First-principles data

## LiTlO (Pmmn)
r²SCAN results
theoretical min. direct gap: 1.212 eV

## barium silver yttrium oxide Ba4AgYO6 (No. 63), at 20 GPa
MS-B86bl results
theoretical min. direct gap: 1.536 eV